| Compound | Symmetry | System | Theory | Remark | Result | expt. |
|---|---|---|---|---|---|---|
| Ir2Rh3Pt2 | C2/m | - | PBEsol+DMFT | - | theoretical band gap 0.0 eV | - |
| Sc4Pt3Zn | P4/mmm | (001) biaxial strain, ε = +1.6% | DFT (PBEsol) | - | volume 18 Å³/atom | - |
| CdRh2Se4 | C2/m | - | SevenNet-l3i5 (machine-learned potential) | - | lowest optical phonon at the zone centre (negative if imaginary) 41.73 cm⁻¹ | - |
| MoSi2 | Pnma | - | DFT (r2SCAN) | - | density of states within about 0.4 eV of the Fermi level 0.098 states/eV per atom | - |
| In2Sn3S3Te3 | R3m | constrained to the In2Ge3S3Te3 lattice | hybrid DFT (HSE06) | - | theoretical band gap 0.0 eV | - |
| BAl3PSb3 | R3m | - | PET-OMAD-S (machine-learned potential) | - | formation energy 0.2 eV/atom | - |
| ScTe | P6_3/mmc | (10-10) biaxial strain, ε = +1.5% | HISS | - | theoretical band gap 0.0 eV | - |
| PdRuF6 | P312 | - | DFT (PBEsol) | - | density of states within about 0.2 eV of the Fermi level 0.824 states/eV per atom; spin polarisation near the Fermi level -43.48 %; largest spin moment on one atom 1.234 μB | - |
| NbNi5 | F-43m | - | DFT (PBEsol) | - | density of states within about 0.2 eV of the Fermi level 0.760 states/eV per atom | - |
| Co4As4Te3Se | R3 | - | hybrid DFT (HSE06) | - | formation energy -0.3 eV/atom | - |
| InScN2 | P-3m1 | P-3m1 order with 25% unlike pairs | DFT-LDA | doubtful: it includes the strain energy of another functional's geometry | formation energy -1.3 eV/atom | - |
| HfTiFe3Sb2 | P1 | - | hybrid DFT (HSE06) | - | theoretical band gap 1.8 eV | - |
| PtAuPb2 | P-3m1 | - | DFT (r2SCAN) | - | mean distance to the nearest neighbour 2.818 Å; lattice constant a 4.493 Å; lattice constant c 5.505 Å; mean distance from the Pb site to its 6 nearest neighbours 2.938 Å | - |
| CdAlH5 | Immm | - | DFT (PBEsol) | - | density of states within about 0.2 eV of the Fermi level 0.027 states/eV per atom | - |
| Pd5Mn | Cmmm | - | DFT-LDA | - | magnetic moment 0.8 μB/atom | - |
| CdGeAs2 | Ama2 | - | DFT (r2SCAN) | - | formation energy -0.1 eV/atom | CdGeAs2 (I-42d): formation enthalpy -64.8 kJ/mol, or -0.168 eV/atom |
| Zr2AlO | P63/mmc | - | HISS | without LO-TO splitting | highest zone-center phonon 481 cm-1 | - |
| SrZnBiH | P3m1 | - | DFT (PBEsol) | - | lattice constant a 4.494 Å; lattice constant c 4.973 Å; density 6.931 g/cm³; mean distance to the nearest neighbour 2.175 Å | - |
| CsMg4SbAs2 | P4/mmm | - | TASK | - | theoretical band gap 2.0 eV | - |
| Sr4Hf3O10 | I4/mmm | -1% biaxial strain in the (110) plane | DFT (PBEsol) | - | volume 14 Å³/atom | - |
| BiAs2InSe2Te4 | Pm | - | DFT-LDA | doubtful: the gap is so narrow that the bands may be crossed or inverted | theoretical band gap 0.1 eV | - |
| C14H10B2Cl4O4 | P-1 | - | HSE06+D3(BJ) | - | theoretical smallest direct gap 3.826 eV | - |
| FePt2Co | Pmmm | - | DFT (PBEsol) | doubtful | magnetocrystalline anisotropy (positive for an easy axis) -0.482 meV/atom; magnetocrystalline anisotropy per volume (positive for an easy axis) -5.855 MJ/m³ | - |
| PdTeO3 | P21/m | - | r2SCAN+rVV10 | - | hole mass (harmonic mean over directions) 1.522 m_e; median energy of the optical transitions 5.276 eV | - |
| FePt12In3 | P4/mmm | - | DFT (PBEsol) | - | magnetic moment 0.3 μB/atom | - |
| SiO2 | P6322 | - | hybrid DFT (HSE06) | - | electron effective mass 0.58 m_e | SiO2 (amorphous): electron mass 0.5 m_e (film, tunnelling effective mass, thermally grown thin oxide, Fowler-Nordheim tunnelling) |
| Ta5Al | Cmmm | +0.75% uniaxial strain along [010] | EAM (force field) | doubtful: it relaxed to a cell whose proportions differ from the given one's by over 8% | energy relative to the unstrained cell 0.524 meV/atom; uniaxial stress, positive in tension 1.245 GPa | - |
| BaInVF6 | P3m1 | parallel spins | EV93 | - | largest spin moment on one atom 1.855 μB | - |
| SnSb2Te4 | R-3m | at 6 GPa | vdW-DF-cx | - | theoretical band gap 0.0 eV | - |
| Hf2ZrSiSe8 | P-42m | - | GAM | doubtful | hole mass (harmonic mean over directions) 0.717 m_e | - |
| C16H4F6P2S2 | P-1 | - | HSE06+D3(BJ) | - | theoretical band gap 2.1 eV | - |
| HgRhF6 | R-3 | - | DFT (PBEsol) | - | formation energy -1.5 eV/atom | - |